## OsSi2 in Cmce, orthorhombic
derived from HSE06, and from the study of doping limits (r²SCAN, against HSE06's band edges) results
energy difference between the n-type and p-type doping limits: 1.98 eV

## CuPt-ordered GaAs0.5P0.5 in R3m, rhombohedral
derived from HSE06, and from the study of doping limits (r²SCAN, against HSE06's band edges) results
energy difference between the n-type and p-type doping limits: 2.65 eV